Crystal  Space group  Case  Functional  Remark  Result
α-cristobalite SiO2(101) with 4.9 single silanols per nm²  -  reaction O-Hf(C5H5)(NMe2)2* + H → O-Hf(C5H5)(NMe2)* + HNMe2 (ligand's removal by a hydrogen atom; following O-H* + HfCp(NMe2)3 → O-Hf(C5H5)(NMe2)2* + HNMe2; the grafted Hf is bonded to one O of the surface), 1.63 nm² cell  rev-vdW-DF2//r2SCAN+rVV10  not checked against measurements  E_rxn at the most stable site found (separated products vs. separated reactants) -0.31 eV
(001)-oriented tetragonal SrTiO₃ with a clean SrO-terminated surface  -  etch step Cl2(g) → Cl (on 1 O and 2 Sr) + Cl (on 2 Sr) (Cl2 breaking its Cl-Cl bond), lateral cell area of 1.21 nm²  r2SCAN+rVV10  not checked against measurements  energy of the product relative to the separated reactants -2.20 eV
diamond cubic Si  Fd-3m  interstitial Tc, charge +1, atom: Tc with 10 Si at 2.43 to 2.74 Å, part of the defect  HSE06 ΔSCF on r2SCAN geometries  such values missed their lab check, which had only other elements; one k-point can split like atoms by about 0.3 eV  Tc 3d core-level shift with respect to Tc_Si in the -1 charge state 1.99 eV
low-density a-InGaZnO₄ model with ρ = 5.53 g·cm⁻³  -  O atom (of a hydroxyl; neighbours Zn at 1.93 Å (which has 4 O), Ga at 1.96 Å (5 O); H at 0.981 Å; 0.98 Å from the defect) at interstitial H (charge -1; as a hydroxyl; nearest metals Ga at 2.4 Å, Zn at 2.5 Å, Zn at 2.5 Å, Zn at 2.9 Å and Ga at 3.1 Å)  LAK on r2SCAN geometries  such values missed their lab check; a learned potential made the glass; it may ionize in a larger cell; metals trap two of the electrons, and in HSE06 such forms are almost never as stable as charge +1; includes a lasting rearrangement of the glass; the sign means little, as η is near 1  ¹⁷O quadrupole coupling constant (C_Q) 6.16 MHz; quadrupole asymmetry parameter η 0.92
hydroxylated (1̄11) surface of monoclinic HfO₂ with 2.3 terminal and 2.3 bridging OH groups per nm²  -  surface Hf atom (bonded to 6 O, and to N of the adsorbate; 1.5 Å below the adsorbate-free surface's top heavy atom) beside intact adsorbed ZrCp(NMe2)3, θ = 0.76 nm⁻²  PBEsol ΔSCF on r2SCAN+rVV10 geometries  its lab check passed, but had no case like this; its calibration, in a metal, may not carry over; less sure for a transition metal in a compound  Hf 4f7/2 XPS peak position on a binding-energy scale zeroed at the adsorbate-free surface's vacuum level and calibrated with one measured line 21.05 eV
clean GaAs(111)A-2×2  -  neutral In atom on Ga's site, 1.66 nm² cell  r2SCAN+rVV10  -  average In–host bond length in the topmost atomic layer 2.59 Å; mean In–host bond length with In two atomic layers below the topmost layer 2.62 Å; mean length of the In atom's bonds to the host (in the fifth atomic layer) 2.59 Å
gaseous BBr3(thf)  -  name: tribromo(tetrahydrofuran)boron  ωB97M-V//ωB97X-D3(BJ)  not checked against measurements  ionisation energy (vertical) 9.35 eV; IE_ad 8.86 eV; adiabatic electron affinity for forming the anion as weakly bound fragments 0.25 eV; VDE (fragmented anion, loosely held together) 1.97 eV
amorphous multicomponent oxide with In, Ga and Zn cations in a mole ratio of 3:1:1  -  In atom (bonded to 5 O; 3.30 Å from the defect) at an O vacancy holding two H (charge +2; as one H on metal and a hydroxyl; the missing O was bonded to 2 In and 2 Zn; nearest metals In at 2.0 Å, Zn at 2.2 Å, In at 2.4 Å, Zn at 2.7 Å and Zn at 3.1 Å)  HSE06 on r2SCAN geometries  such values missed their lab check, which had only other elements; a learned potential made the glass  C_Q(¹¹⁵In) -298 MHz